Computed values

crystal & system & method & remark & +2/+1 trap level above the valence band edge of amorphous InGaZnO$_4$ [eV] & +1/0 trap level above the valence band edge of amorphous InGaZnO$_4$ [eV] \\
\hline
N on O's site near the interface of amorphous SiO2 on amorphous InGaZnO4 & 6.5 Å into the amorphous InGaZnO4 from interface 1 & TASK & one site in one model; a metastable level in HSE06; the glass itself may hold the carrier; includes a wider rearrangement of the stack; its depth differs with its charge; the same calculation in HSE06 missed its lab check & 1.54 & 0.87 \\